Calculated properties

| Crystal | Space group | System | Method | Result |
|---|---|---|---|---|
| BeMoO4 | P3121 | - | DFT (r2SCAN) | density ρ 3.27 g/cm³; E_compound − E_competing phases 4 meV atom⁻¹; cohesive energy per atom 5.83 eV per atom |
| Zn2SnAs2Se | I-4m2 | temperature: 300 | Boltzmann equation in the hybrid HSE06 | HSE06-BTE ⟨κ_l⟩ at 300 K 13.96 W/(m K); LTC in the most thermally resistive direction at 300 K from the phonon Boltzmann equation at the HSE06 level 10.16 W/(m K); highest-to-lowest directional ratio of lattice thermal conductivity κ_l at 300 K obtained by solving the BTE with HSE06 1.56; HSE06-BTE average phonon linewidth normalized by frequency at 300 K 1.01 %; wave-like tunneling fraction of κ_L at 300 K from the Boltzmann transport equation with HSE06 0.73 % |
| Li2LuYFe2H12 | P-4m2 | - | DFT (r2SCAN) | bulk modulus B 79 GPa |
| Dy2CdGe2 | P4/mbm | - | phonons alone in r2SCAN, at 300 K | mean free path of conduction electrons at 300 K with the r2SCAN meta-GGA 8.4 nm |